DFT results

According to r²SCAN, Zn<sub>2</sub>O [P2<sub>1</sub>, monoclinic] has an E<sub>f</sub> of -1.04 eV atom⁻¹. According to PBEsol, SrCeBiAuO6 [Pm] has an E<sub>f</sub> of -2.01 eV atom⁻¹. At the r²SCAN level, TiNiSiO<sub>5</sub> [Pnma, orthorhombic] shows an E<sub>f</sub> of -2.68 eV atom⁻¹. According to r2SCAN+rVV10, HfInPSe<sub>6</sub> [P6<sub>3</sub>22, hexagonal] has an E<sub>f</sub> of -0.56 eV atom⁻¹.